- Bi4Pt5Sn2 in R-3m, rhombohedral: DFT (LDA) magnetic moment 0.0 μB per atom
- ZrTiCl4 in Pmmn, temperature: 300: Boltzmann equation in PET-MAD, on a structure that the potential relaxed and DFT didn't mean lattice thermal conductivity at 300 K by the Boltzmann equation in a learned potential 13.84 W/(m K), mean lattice thermal conductivity with one isotope of each element at 300 K by the Boltzmann equation in a learned potential 14.43 W/(m K), mean width of the phonons, as a share of their frequency, at 300 K by the Boltzmann equation in a learned potential 1.0 %, share of the lattice thermal conductivity that is tunnelling between modes at 300 K by the Boltzmann equation in a learned potential 0.0 %, share of the heat-carrying phonons' scattering that is by four-phonon collisions at 300 K by the Boltzmann equation in a learned potential 6 %, free path beyond which half of the heat is carried at 300 K by the Boltzmann equation in a learned potential 67.4 nm
- Y2PbC in P63/mmc: r²SCAN+rVV10 volume 23 Å³ per atom
- Li2O3V in C2/c, monoclinic: r²SCAN+U theoretical band gap 1.6 eV